First-principles data

TiMoCAs (P6_3mc) / PET-MAD-S 1.6 (machine-learned potential) / B0 181 GPa
AuAlS2 (C2/c) / PBEsol / B0 84 GPa
Hf3AuAl3Si2 (P-62m) / MACE-MPA-0 (machine-learned potential) / B0 158 GPa
Sc2Se3 (Immm) / r2SCAN / B0 52 GPa
Ge3Pb3C2 (R3m) / PBEsol / B0 60 GPa
Ba2MnO3 (Immm) / PBEsol / B0 90 GPa
ZrAgSn (F-43m) / HSE06 / B0 103 GPa
Ti2RuMoN2 (Imm2) / PBEsol / B0 259 GPa